First-principles data

| formula | symmetry | case | theory | remark | result |
|---|---|---|---|---|---|
| BaMgAgGa | R3m, rhombohedral | (11-20)-oriented surface, 9.4 Å thick film | DFT-LDA | - | work function 2.87 eV |
| Hf2ZrVS8 | P2/m, monoclinic | phosphorus-for-sulfur substitution (next to 2 Hf and 1 V), 1 in every 16 substituted | vdW-DF-cx | doubtful: it includes the strain energy of another functional's geometry | substitution energy 2.13 eV |